Calculated properties

Formula & Symmetry & System & Method & Remark & Result & experimental value \\
\hline
trigonal Cd2SeTe & P3m1 & - & bond-order (force field) & without LO-TO splitting & highest optical phonon frequency at Γ 215 cm-1 & - \\
Ag2In2SeTe3 & Pm & Pm order with 50% unlike pairs & PET-MAD-S 1.6 (machine-learned potential) & - & total energy with respect to the C2-ordered phase 63.67 meV atom⁻¹ & - \\
pyrochlore lanthanum stannate & - & - & GGA-PBEsol & - & calculated direct gap Eg,dir 2.826 eV & optical gap 3.93 eV (cubic, hydrothermal powder, 13 nm crystallites, from absorption edge, UV-vis diffuse reflectance) \\
rhombohedral ZnGeN2 (zinc germanium dinitride) & R-3m & - & PBE+D3(BJ) & - & reciprocal of the direction-averaged inverse hole effective mass 0.643 m0 & - \\